First-principles data

crystal & case & theory & result \\
\hline
CO(ads) on clean Co(0001) & adsorbed as the whole molecule, 1.19 per square nanometre & vdW-DF2 & shortest interfacial C-Co bond, adsorbate C to substrate Co 1.99 Å \\
CH3NCH on the mixed aluminum/cobalt-terminated CoAl (110) surface & - & rev-vdW-DF2 & nearest-neighbour C_ads–Co_surf distance 1.90 Å; nearest-neighbour C_ads–Al_surf distance 2.42 Å; nearest-neighbour N_ads–Al_surf distance 1.95 Å; nearest-neighbour N_ads–Co_surf distance 2.02 Å; longest C-H bond length in the adsorbate 1.11 Å; longest C-N bond length in the adsorbate 1.47 Å \\